{"formula": "RuCp adsorbed on Ru(0001)", "xc": "rev-vdW-DF2", "remark": "this method missed its lab check", "formation energy relative to Ru(s), CH₄(g) and H₂(g) [eV]": 4.95}
{"formula": "the reaction SiCl2F2* → SiCl2F* + F* on Si-terminated MnP-type RhSi(011) (axes b < a < c)", "xc": "r2SCAN+rVV10//rev-vdW-DF2", "remark": "the same calculation in rev-vdW-DF2 missed its lab check; further bonds break past the saddle", "activation barrier relative to the adsorbed reactant [eV]": 0.85, "E_TS − E(gas-phase reactant) [eV]": 0.40}
{"formula": "bare Cu(111) substrate", "case": "ordered monolayer of the phosphonic acid C4H11O3P (R-PO(OH)2 → RPO3* + H2, R = butyl), molecular coverage 5.21 nm⁻², 2 per periodic cell", "xc": "optB88-vdW on rev-vdW-DF2 geometries", "remark": "not checked against measurements; includes a rearrangement of the surface; without spin, though the layer may be magnetic", "reaction energy per molecule relative to the uncoated surface and gas-phase molecules (negative = favorable) [eV]": -0.87}
{"formula": "amorphous Ga₂O₃ (a-Ga₂O₃)", "case": "O atom (bonded to 3 Ga; 3.01 Å from the defect) (the higher in coupling of 2 such) at an O vacancy holding two H (charge 0; as two H on metals; the missing O was bonded to 3 Ga; nearest metals Ga at 1.8 Å, Ga at 1.8 Å, Ga at 2.5 Å, Ga at 3.1 Å and Ga at 3.5 Å)", "xc": "LAK on r2SCAN geometries", "remark": "such values missed their lab check; a learned potential made the glass", "¹⁷O C_Q [MHz]": 5.91}